| Compound | System | Theory | Remark | ΔE_bulk of the parent phase relative to the m-phase (P21/c) [meV per cation] |
|---|---|---|---|---|
| a free-standing (001) film of 8 cation layers cut from tetragonal (P42/nmc) ZrO2 | indexed on a 3.6 × 3.6 × 5.2 Å cell, in-plane lattice relaxed, with areas as cut, bare | r2SCAN on r2SCAN+rVV10 geometries | not checked against measurements | 79.8 |